DFT results

At the RPBE ΔSCF on r²SCAN+rVV10 geometries level, a surface Al atom (bonded to 6 Ru and 2 Al, and to O of the adsorbate; 0.1 Å above the adsorbate-free surface's top heavy atom) beside intact adsorbed AlMe2(OiPr) on bare (110) face of RuAl (coverage 1.00 per nm²) (remark: its lab check passed, but had no case like this; at best metastable, as a reacted form is lower) shows an Al 2p3/2 binding energy shift relative to the substrate peak of 0.68 eV. At the r²SCAN ΔSCF on r²SCAN+rVV10 geometries level, a surface Al atom (bonded to 3 N, and to F of the adsorbate; 0.2 Å below the adsorbate-free surface's top heavy atom; one of 2 alike) beside intact adsorbed SiF4 on bare (10-10) face of AlN (coverage 1.08 per nm²) (remark: its lab check passed, but had no case like this; at best metastable, as a reacted form is lower) shows an Al 2p3/2 binding energy shift relative to the substrate peak of 0.92 eV, an Al 2p3/2 initial-state shift vs. the substrate line of 0.68 eV and an Al 2p3/2 core-level shift from the substrate line (final-state part only) of 0.24 eV. At the PBEsol ΔSCF on r²SCAN+rVV10 geometries level, an Al atom (in C4H10AlO; bonded to O and C, and to 3 O of the surface) of reacted AlMe2(OiPr) (split into C4H10AlO (on Al and O) and CH3 (on Al)) on clean α-Al2O3(0001) slab (coverage 0.73 per nm²) (remark: its lab check passed, but had no case like this; other products may be lower) shows an Al 2p3/2 binding energy shift relative to the substrate peak of 1.28 eV. At the HSE06 ΔSCF on r²SCAN+rVV10 geometries level, an Al atom (bonded to 3 O) of gaseous trimethoxoaluminium (Al(OMe)3) (isolated molecule) (remark: its lab check passed, but lacked some of these elements) shows an Al 2p3/2 BE shift from Al with 3 bonded Cl neighbors in AlCl3 vapor of -2.37 eV. At the PBEsol ΔSCF on r²SCAN+rVV10 geometries level, an Al atom (bonded to 3 Cl, and to Ni of the surface) of intact adsorbed AlCl3 on bare NiAl(110) (coverage 1.08 per nm²) (remark: its lab check passed, but had no case like this) shows an Al 2p3/2 binding energy shift relative to the substrate peak of 1.36 eV. At the HSE06 ΔSCF on r²SCAN+rVV10 geometries level, an Al atom (in AlCl2; bonded to 2 Cl, and to Si of the surface) of reacted AlMeCl2 (split into AlCl2 (on Si) and CH3 (on Si)) on bare Si(100), with buckled dimers (p(2×2)) (coverage 0.85 per nm²) (remark: not checked against measurements; other products may be lower) shows a core-level Al 2p3/2 binding-energy shift (relative to Al bonded to C and 2 Cl in gaseous AlMeCl2) of -1.75 eV. At the HSE06 ΔSCF on r²SCAN+rVV10 geometries level, an Al atom (bonded to H and 2 C, and to O of the surface) of intact adsorbed AlHMe2 on amorphous SiO2 with 4.1 OH per nm² (coverage 0.69 per nm²) (remark: not checked against measurements; one small patch, and a learned potential made the glass; the surface is metastable, as it has a lower form; at best metastable, as a reacted form is lower) shows a core-level Al 2p3/2 binding-energy shift (relative to Al bonded to H and 2 C in gaseous AlHMe2) of -1.64 eV.